crystal & symmetry & case & method & result \\
\hline
Gd1 La2 O3 & P$\bar{3}$m1 & (10$\bar{1}$1) slab & r²SCAN & work function 2.63 eV \\
Bi3InO6 & R-3 & - & MPB, on r²SCAN with the gap of HSE06 & shortest wavelength at which a waveguide's dispersion is anomalous 740 nm \\
B20 CoSi & P213 & - & r²SCAN & volume 10.5 Å³/atom \\
Ga4 Ni3 Pt1 & R3 & - & r²SCAN & density 10.38 g/cm³; energy above competing phases 16 meV/atom; cohesive energy 4.34 eV/atom; states at Fermi level 0.29 per eV per atom \\